Simulation summary

Sn$_2$RuAc [Cmcm]
functional: r2SCAN
atomic volume: 26.7 Å3/atom

alpha-Bi$_2$Rh
functional: r2SCAN
theoretical E$_{gap}$: 0.00 eV
lab value: Bi2Rh (phase not stated): band gap = 0 eV (a metal, no gap)

LuPd2Ge2 [I4/mmm], (101) surface
functional: r2SCAN+rVV10
E$_{surf}$: 1.52 J/m²

ReBi$_2$TlO$_8$ [C2/m]
functional: r2SCAN
theoretical direct band gap: 2.82 eV

GdOI [R$\bar{3}$m]
functional: r2SCAN+rVV10
D$_{calc}$: 6.89 g/cm^3
energy relative to competing phases: 95 meV/atom
cohesive energy: 5.76 eV per atom

Si(O)–CH$_2$–Si dimer capped with chlorine on the left and fluorine on the right at +1.2% strain
functional: r2SCAN ΔSCF with a full core hole
Si 2p CLS (right atom): 1.28 eV

InTl$_3$Cl$_4$ [Im$\bar{3}$m]
functional: HSE06
theoretical E$_{gap}$: 1.91 eV

Tl2SiSe3 [P-1], interstitial H
functional: the study of a defect in DD-RSH-CAM (on r2SCAN+rVV10's structures)
DD-RSH-CAM donor ionization energy: 1.07 eV
defect acceptor level above the VBM (DD-RSH-CAM): 1.12 eV
deepest defect level from the nearest band edge (DD-RSH-CAM): 1.07 eV

SnInRh [I4/mmm], (101)-oriented surface
functional: r2SCAN
E$_{surf}$: 0.91 J/m²

Ir$_3$LaB$_2$ [P6/mmm], (20$\bar{2}$1)-oriented surface
functional: r2SCAN+rVV10
E$_{surf}$: 2.04 J/m²

Be$_4$Sr$_3$N$_4$Te [P4/nbm]
functional: DD-r2SCANH with spin-orbit coupling
theoretical E$_{gap}$: 2.33 eV

Si: the Si(001) surface with 1 Sb, 1 Si and 3 H added, structure 8dfb3f
functional: our DFT code (PBEsol)
energy referenced to the starting point: -1.71 eV

AlBa$_2$KTe$_4$ [I$\bar{4}$2m]
functional: r2SCAN+rVV10
atomic volume: 35.8 Å3/atom

Pt$_3$CaB [Pm$\bar{3}$m]
functional: r2SCAN+rVV10
magnetization M: 0.00 Bohr magnetons per atom

Na-doped SnSe (10^20.3 cm⁻³) grown at 700 °C with an anion share of 1
functional: VASP (PBEsol)
log10 of the hole concentration in cm⁻³: 20.56
acceptor ionization energy: 0.00147 eV
log10 of the number of compensating elementary charges per cm³: 15.87
supersaturation in energy terms: -0.255 eV

H3CO–Si(O)(O)–Si(O)–CH3 dimers at +0.5% strain
functional: VASP (PBE, half hole)
ΔE$_B$(O 1s): 0.34 eV
Si 2p CLS (left atom): 2.49 eV
Si 2p CLS (right atom): 0.81 eV